formula & space group & case & theory & result \\
\hline
V2CuGa & P21/m & (010) surface, 9.4 Å film & HSE06 & workfunction 3.79 eV \\
Mg2Ir3Sb & P-3m1 & (10-10) surface, 3.8 Å film & rev-vdW-DF2 & workfunction 4.32 eV \\
ordered Mg0.5Cd0.5Se & Cm, No. 8 & - & MACE-MPA-0 (machine-learned potential) & mean atomic volume 28.6 Å^3/atom \\
Hf2GeN(11-20) & P6_3/mmc, No. 194 & 4.8 Å film & PBEsol & surface energy σ 1.93 J/m² \\
Sr2In & P31m & Mg substituting for In (6-fold site), 1 in 9 & r2SCAN+D3(BJ)-ATM & substitution energy E_sub 1.52 eV \\
BaVF6 & R-3, No. 148 & - & PBEsol & formation energy -3.27 eV per atom \\
BaWO4 & C2/c, No. 15 & substitutional antimony impurity at the tungsten site (Sb_W), 1 in 4 & vdW-DF & total spin moment per cell 1 μ_B; maximum local spin moment 0.189 μ_B \\
pyrite-type RuO2 & - & substitutional phosphorus impurity at the ruthenium site (P_Ru), 1 in 8 & r2SCAN+D3(BJ)-ATM & average DOS within approximately ±0.4 eV of the Fermi level 0.582 states/eV per atom \\